Calculated properties

Task: estimate the r2SCAN ΔSCF on r2SCAN+rVV10 geometries result for a surface Zn atom (bonded to 3 S, and to Br of the adsorbate; 2.0 Å below the adsorbate-free surface's top heavy atom) beside reacted HBr (split into Br (on Zn) and H (on S)) on zinc-blende ZnS(110) with one H2S per top-layer Zn, one third dissociated to SH + H (coverage = 0.82/nm2) (remark: its lab check passed, but had no case like this; the surface is metastable, as it has a lower form; other products may be lower).
Answer: core-level Zn 2p3/2 binding-energy shift (relative to the substrate's own line) -0.14 eV, initial-state part of the Zn 2p3/2 shift (relative to the substrate's own line) -0.36 eV and final-state (screening) part of the Zn 2p3/2 shift (relative to the substrate's own line) 0.22 eV

Q: What does binary-encounter-Bethe (BEB) theory on Hartree-Fock orbitals with an ωB97M-V threshold give for gaseous BCl(PH3) (name: chloro(phosphine)boron) (remark: this method missed its lab check; a ground state's spin is unsure)?
A: The peak total electron-impact ionization cross section is 10.1 Å².

Q: What does r2SCAN+rVV10 give for a shorted capacitor of wurtzite Al0.67Sc0.33N (0001) between Ti-ended TiN(111) electrodes (8 cation planes thick, ordered alloy with zigzag chains of the rarer cation, rock-salt TiN strained to fit the film, abrupt single-domain model, polarized from bottom to top, with one added N atom in the top electrode, one per 55 Å², neutral cell, planes counted from the interface that the polarization points away from) (remark: not checked against measurements; the electrode is strained by up to 5.6%)?
A: The mean cation Bader charge in cation plane 1 is 2.15 e, the mean cation Bader charge in cation plane 2 is 2.23 e, the mean cation Bader charge in cation plane 3 is 2.23 e, the mean cation Bader charge in cation plane 4 is 2.23 e, the mean cation Bader charge in cation plane 5 is 2.23 e and the mean cation Bader charge in cation plane 6 is 2.23 e.

Q: What does rev-vdW-DF2 give for the band of the antisymmetric C-H stretch of CH3 bonded to N (the lower in wavenumber of 2 such; 6 modes per cell) at the reacting site after the step O-H* + HfCp(NMe2)3 → O-Hf(NMe2)3* + CpH on Q³ α-cristobalite SiO2(101) surface (4.9 SiOH nm⁻²) (cell area 1.6 nm²) (remark: the product may have lower forms)?
A: The mean length of the stretching bonds is 1.110 Å.